Simulation summary

Within optB88-vdW//rev-vdW-DF2, CHOH on ruthenium(0001) with a chd precoverage of 1.3 per nm² (1.59 nm² cell, chd: 1,3-cyclohexadiene) (remark: the same calculation in rev-vdW-DF2 missed its lab check on clean surfaces; an adsorbed state may be short-lived; the search may have missed a lower arrangement of the layer) is found to have an E_f [CH4(g)/H2O(g)/H2(g) reference] of 1.18 eV.

interstitial O near the SiO2/4H-SiC interfaces on both polar faces (model 3) (0.1 Å into the 4H-SiC from interface 1, the Si face, (0001), of 4H-SiC against SiO2, bonded to 1 C + 1 Si at charge 0, Fermi level at the VBM of 4H-SiC, against O2 molecules) was studied in DFT-HSE06 (remark: one site in one model; not checked against measurements), where its E_f (q = 0) equals -0.84 eV.

Zn substituting for Al near the a-Al2O3/a-InGa3Zn2O8 interface (1.3 Å into the amorphous Al2O3 from interface 2, at a site bonded to 4 O, Fermi level at the VBM of amorphous InGa3Zn2O8, against hcp Zn and fcc Al) was studied in DFT-HSE06 (remark: one site in one model; a charge may be bound only by the small cell; a hybrid's energy for a metal is a doubtful reference; not checked against measurements), where its E_f (q = 0) equals 6.14 eV.

Within rev-vdW-DF2, CH2CH2I on Ir(111) in the presence of preadsorbed Cp (1.9 × 10¹⁴ cm⁻²) (A = 1.61 nm²) (remark: this method missed its lab check on clean surfaces; the layer has a lower arrangement that the search missed) is found to have an E_f [CH4(g)/HI(g)/H2(g) reference] of 0.65 eV.

O-site vacancy in 5:1 In:Hf amorphous oxide (cation atomic ratio) (O environment 2In + 1Hf, 3-site mean, EF at the conduction band edge, with respect to ½O2) was studied in DFT-HSE06 (remark: a learned potential made the glass; not checked against measurements), where its E_f (q = +2) equals 2.34 eV.

Ge on Si's site near the interface of SiO2 on Si0.75Ge0.25(001) strained to Si (3.3 Å into the amorphous SiO2 from interface 2, at a site bonded to 4 O, Fermi level at the VBM of Si0.75Ge0.25, against Ge and Si) was studied in DFT-HSE06 (remark: one site in one model; not checked against measurements), where its E_f (q = 0) equals 3.64 eV.

a Ge vacancy near the SiO2/strained Si0.5Ge0.5(001) interface (in-plane lattice parameter of Si) (interface 2, 2.0 Å into the Si0.5Ge0.5, site coordinated by 1 Ge and 3 Si, Fermi level at the valence-band maximum of Si0.5Ge0.5, relative to Ge) was studied in HISS (remark: one site in one model; the defect moves or rebonds away from this site; includes a wider rearrangement of the stack; not converged with the cell's size; not checked against measurements), where its E_f (q = 0) equals 2.48 eV and its E_f (q = -1) equals 3.78 eV.

Within rev-vdW-DF2, Al(CH3)2 adsorbed on Al-terminated RuAl(100) precovered with 1.9 dmbd per nm² (1.61 nm² cell, dmbd: 2,3-dimethylbutadiene) (remark: this method missed its lab check on clean surfaces; the program warned about an electronic state) is found to have a reaction energy of formation from solid aluminum, gaseous CH4 and gaseous H2 of 0.66 eV.

a vacant N site near the interface of SiO2 on both polar faces of GaN (3.2 Å into the GaN from interface 2, the N face, (000-1), of GaN against SiO2, at a site bonded to 4 Ga, Fermi level at the VBM of GaN, against N2 molecules) was studied in DFT-HSE06 (remark: one site in one model; not checked against measurements), where its E_f (q = +1) equals 0.82 eV, its E_f (q = 0) equals 3.85 eV and its E_f (q = -1) equals 6.77 eV.

Ir(CH2CHCH2) adsorbed on the AlCl-precovered (5.9 nm⁻²), Al/Ir-terminated IrAl(110) surface (A = 1.02 nm²) was studied in optB88-vdW//rev-vdW-DF2 (remark: the same calculation in rev-vdW-DF2 missed its lab check on clean surfaces; an adsorbed state may be short-lived), where its reaction energy of formation from solid iridium, gaseous CH4 and gaseous H2 equals 1.60 eV and its adsorption energy penalty vs. the clean surface (positive = weaker binding) equals -1.36 eV.

Within RPBE//rev-vdW-DF2, atomic H adsorbed on Al-terminated γ-TiAl(110) precovered with 10.2 CH3 per nm² (1.37 nm² cell) (remark: the same calculation in rev-vdW-DF2 missed its lab check on clean surfaces; the surface itself rearranges; the layer rearranges into a lower form than its reference; may include a further rebuilding of the surface) is found to have a ΔE_form, H2(g) reference of -0.57 eV and an adsorption energy penalty vs. the clean surface (positive = weaker binding) of -0.16 eV.

Within DFT-r2SCAN, interstitial H near the HfO2/Si(001) interface (0.5 Å into the Si from interface 2, the lower (001) face of Si against HfO2, bonded to 1 O at charge +1, bonded to 2 Hf at charge -1, Fermi level at the VBM of Si, against H2 molecules) (remark: one site in one model; its depth differs with its charge; not checked against measurements) is found to have an E_f (q = +1) of -0.35 eV and an E_f (q = -1) of 0.84 eV.